Q: What does WC give for β1-trinickel silicide ((001) biaxial strain, ε_∥ = +2%, ε_⊥ = 0)?
A: The mean Fermi velocity is 1.645 10⁵ m/s.